{"compound": "intermetallic FeCo2", "space_group": "Cmmm", "method": "PBEsol+DMFT", "remark": "not the ground state", "largest lasting moment of a d shell in the paramagnet [μB]": 1.138, "largest instantaneous moment of a d shell [μB]": 2.118, "mass enhancement of the quasiparticles": 2.131}
{"compound": "GePb10Sn3", "space_group": "R3m", "method": "DFT (r2SCAN)", "formation energy [eV/atom]": 0.17}
{"compound": "La4RhAg3", "space_group": "Pmm2", "system": "-2.25% biaxial strain in the (100) plane", "method": "hybrid DFT (HSE06)", "computed band gap [eV]": 0.00}
{"compound": "calcium yttrium selenide (CaYSe2)", "space_group": "R-3m", "method": "MS0", "volume [Å³/atom]": 25.0}
{"compound": "platinum bismuth tin oxide (PtBi2SnO6)", "space_group": "R3", "system": "in the PtIn2SnO6 lattice", "method": "hybrid DFT (HSE06)", "computed band gap [eV]": 0.00}
{"compound": "TaRuMn2O8", "space_group": "Imm2", "method": "PBE+U", "lattice constant a [Å]": 6.699, "lattice constant b [Å]": 6.775, "lattice constant c [Å]": 5.980}
{"compound": "Sn", "space_group": "C2/m", "method": "DFT (r2SCAN)", "lowest optical phonon at the zone centre (negative if imaginary) [cm⁻¹]": 27.99}
{"compound": "strontium copper manganese phosphide (Sr2CuMn3P4)", "space_group": "P-4m2", "method": "PET-OMat-S (machine-learned potential)", "formation energy [eV/atom]": -0.56}